formula  symmetry  system  functional  remark  result  lab value
Nb6C3N  #146  neutral carbon on the nitrogen site, 40-atom simulation cell  PBEsol  -  electronic DOS in a window of about ±0.4 eV centered on the Fermi energy 0.442 states/eV per atom  -
FeBaSi3  #107  (100) facet, 10.6 Å thin film  HISS  -  net magnetization 0.5 μ_B/atom  -
AlW  -  (001) film, thickness ~11 Å, Si replacing the outermost Al atoms  LDA  doubtful  electronic DOS in a window of about ±0.2 eV centered on the Fermi energy 0.556 states/eV per atom  -
alpha-dirubidium telluride  #62  (010) facet, 11.0 Å thin film  optB88-vdW  -  electron affinity 2.1 eV  Rb2Te (phase not stated): electron affinity 0.5 eV
WTiO4  P21  (001) surface, 5.1 Å film  WC  -  E_vac − E_VBM 5.9 eV  -
AlTi2  #62  (010) facet, 9.0 Å thin film  HSE06  -  E_vac − EF 4.5 eV  -
kesterite copper zinc tin sulphide  -  substitutional beryllium impurity at the tin site, 1 of 4 replaced  r²SCAN  doubtful: the moment doesn't fit the electron count, so bands are partly filled on this k-mesh  total magnetic moment per cell 1.038 μ_B; largest local magnetic moment (spin contribution) 0.128 μ_B  -
Ga7AlSe7S  P3m1  Hg substituting for Ga (site 4 of 7), 1 in 21  HSE06+D3(BJ)  doubtful: a missing or small moment may come from starting with too little spin, or none  computed largest eigenvalue gap in the neighborhood of the Fermi level 1.308 eV; computed E_gap (HOMO-LUMO) 0.000 eV  -
Cu3NiZr2Si4  #115  -  r²SCAN  -  electronic DOS in a window of about ±0.4 eV centered on the Fermi energy 0.233 states/eV per atom  -
TlMgCsTe2  #12  -  PBEsol  -  ΔEf -0.8 eV per atom  -
Nb3Zr3C2N4  #99  neutral vacancy on the zirconium sublattice (site 3 of 3), pure-element reservoirs, 48-atom supercell  HSE06  doubtful: it includes the strain energy of another functional's geometry  formation energy E_f 3.7 eV  -
InNbTaC  #187  (11-20) facet, 4.7 Å thin film  SG4  -  electronic DOS in a window of about ±0.2 eV centered on the Fermi energy 0.509 states/eV per atom  -
Bi3ScBa4O12  #229  neutral vacancy on the oxygen sublattice (next to 2 Bi), 40-atom simulation cell  r²SCAN  -  average outward displacement of the defect's nearest neighbors -0.068 angstrom; displacement d_max of the most displaced host atom 0.133 angstrom  -
TlBa2KI6  #146  substitutional sodium impurity at the barium site (site 1 of 2), 1 of 8 replaced  PBEsol  -  substitution energy 3.5 eV  -
Sr2Ni4GeSi  P-3m1  (10-10) surface, 10.5 Å film  HSE06  -  E_vac − EF 3.3 eV  -
rock-salt NbC  Fm-3m  Cr substituting for Nb, 1 in 16  r2SCAN+rVV10  doubtful  total magnetic moment per cell 1.353 μ_B  -